{"formula": "Si-O acid hydrolysis step in wet etching of Hf silicate with aqueous H₃O⁺ (cluster model SiF₃-OHf(OH)₃)", "case": "3 further explicit waters, etchant at 1 mol/L, associative path", "xc": "PBE0-D3(BJ)/SMD//B3LYP-D4", "remark": "this method missed its lab check; the change with temperature is unreliable; the metal has fewer neighbors than in many solids, so may react far more easily than its film; the metal may hold too few waters; forms with a further bridge, which can be much lower, were left out", "log10 of the Eyring rate per bond in s⁻¹ (80 °C, 1 mol/L of etchant)": 5.6, "log10 of the Eyring rate per bond in s⁻¹ (160 °C, 1 mol/L of etchant)": 6.8}